First-principles data

HfTaV [P3m1]
functional: PBEsol
mean density of states in a window of roughly ±0.4 eV centred on E$_F$: 1.407 states/eV per atom
electron spin polarization in an energy window around E$_F$: -6.24 %
highest spin magnetic moment among all atomic sites: 0.381 Bohr magnetons

RhCo2Ni [P4mm], neutral Co-on-Ni antisite, 32-atom cell
functional: r2SCAN
mean density of states in a window of roughly ±0.4 eV centred on E$_F$: 0.943 states/eV per atom
electron spin polarization in an energy window around E$_F$: -59.63 %
total magnetization of the cell: 44.41 Bohr magnetons
highest spin magnetic moment among all atomic sites: 2.051 Bohr magnetons

Zn2STe [R3m], (11-20) surface, 6.1 Å film
functional: HSE06@PBE
calculated energy band gap: 2.69 eV
measured: bulk ZnS0.5Te0.5 (alloy): band gap = 2.36 eV

Pd$_4$AuZn$_5$ [P4/mmm], (110) facet, 8.1 Å thick
functional: optB88-vdW
remark: doubtful
mean density of states in a window of roughly ±0.2 eV centred on E$_F$: 0.426 states/eV per atom

Rb$_2$AuCl [R$\bar{3}$m], (10$\bar{1}$0) facet, 6.8 Å thick
functional: r²SCAN+D3(BJ)
conduction band minimum below the vacuum level: 2.91 eV

Ca2AgCu3P4 [P-4m2], Sb substituting for P (site 3 of 3), 25% Sb
functional: PBEsol+D3(BJ)
mean density of states in a window of roughly ±0.4 eV centred on E$_F$: 0.304 states/eV per atom

K$_2$SBr$_5$Cl [I4mm]
functional: TPSS
remark: doubtful: it includes the strain energy of another functional's geometry
mixing enthalpy with respect to Fm$\bar{3}$m K$_2$SCl$_6$ and Fm$\bar{3}$m K$_2$SBr$_6$: 2.714 meV/atom

Hf$_5$MnFe$_4$ [P4/mmm], (110) facet, 8.8 Å thick
functional: r²SCAN+rVV10
remark: doubtful: it includes the strain energy of another functional's geometry
surface energy: 2.35 J/m²

Ag3Au2In [P1]
functional: r2SCAN
formation energy from the elements: -0.11 eV/atom

NbSe$_2$IBr [P$\bar{1}$], Cl atom occupying an I lattice site (Cl$_{\mathrm{I}}$), 1 of 6 replaced
functional: PBEsol
calculated largest spacing between adjacent energy levels near the Fermi level: 0.893 eV
calculated gap between the highest occupied and lowest unoccupied levels: 0.893 eV

Nb$_4$ZnC$_2$P [P$\bar{6}$m2], Au atom occupying a Zn lattice site (Au$_{\mathrm{Zn}}$), 1 of 4 replaced
functional: LDA+SOC
mean density of states in a window of roughly ±0.4 eV centred on E$_F$: 0.338 states/eV per atom

ScFe$_4$Ga [F$\bar{4}$3m], neutral Fe vacancy (V$_{\mathrm{Fe}}$), periodic cell with 24 atoms
functional: PBEsol
mean density of states in a window of roughly ±0.4 eV centred on E$_F$: 0.944 states/eV per atom
electron spin polarization in an energy window around E$_F$: -13.85 %
total magnetization of the cell: 22.45 Bohr magnetons
highest spin magnetic moment among all atomic sites: 1.728 Bohr magnetons

CoPtF6 [R-3], (10-10) surface, 4.3 Å film
functional: r²SCAN+rVV10
net magnetization: 0.54 μB per atom

L12 AuCu$_3$, Rh atom occupying a Cu lattice site (Rh$_{\mathrm{Cu}}$), 16.7% Rh substitution
functional: TM
mean density of states in a window of roughly ±0.4 eV centred on E$_F$: 0.452 states/eV per atom

Ti$_{12}$Ir$_2$CuNi [Fm$\bar{3}$]
functional: r2SCAN
mass density: 7.279 g cm⁻³
mean NN distance: 2.543 Å
cell length a: 9.955 Å
avg. distance from Cu to its 12 NNs: 2.796 Å
avg. distance from Ni to its 12 NNs: 2.758 Å

Ra2AsI [R-3m], neutral I vacancy, 28-atom cell, from the pure elements
functional: PBEsol
ΔE$_f$: 3.65 eV

Ba$_2$Au$_3$InGa$_4$ [P$\bar{4}$m2], neutral Au vacancy (V$_{\mathrm{Au}}$) (5-fold site), periodic cell with 30 atoms
functional: PBEsol
mean density of states in a window of roughly ±0.4 eV centred on E$_F$: 0.511 states/eV per atom

Ti$_2$Pt, slab cut parallel to the (100) plane, ca. 8 Å thick, outermost platinum exchanged for rhodium
functional: HISS
calculated energy band gap: 0.00 eV

elemental ruthenium, vanadium on a lattice site, 4.17% V substitution
functional: r2SCAN
mean density of states in a window of roughly ±0.4 eV centred on E$_F$: 0.801 states/eV per atom

Hf2TiSe6, neutral Ti vacancy in a sheet, 36-atom cell
functional: HISS
calculated largest spacing between adjacent energy levels near the Fermi level: 1.143 eV

CrB-type strontium monogermanide [Cmcm]
functional: HSE06
mean density of states in a window of roughly ±0.2 eV centred on E$_F$: 0.249 states/eV per atom
⟨v$_F$⟩: 4.951 10⁵ m/s

Ti$_2$CrIr [Fm$\bar{3}$m], Rh atom occupying an Ir lattice site (Rh$_{\mathrm{Ir}}$), 1 of 8 replaced
functional: SevenNet-0 (machine-learned potential)
energy of substitution: 0.53 eV

Pd$_5$Ag$_4$ [I4/mmm], (100) facet, 8.4 Å thick
functional: HSE06
remark: doubtful: it includes the strain energy of another functional's geometry
surface energy: 1.39 J/m²

Hf$_3$Zn$_2$Pb [P4/mmm]
functional: PBEsol
mean density of states in a window of roughly ±0.4 eV centred on E$_F$: 0.701 states/eV per atom